InAl2P3 (#25), -3.6% biaxial strain parallel to (010) | GGA-PBE | unit-cell edge length a 3.848 Å | lattice constant b 12.30 Å | unit-cell parameter c 5.444 Å | theoretical density 3.373 g/cc | average nearest-neighbor distance 2.376 Å | minimum first-shell coordination distance d_min of Al 2.331 Å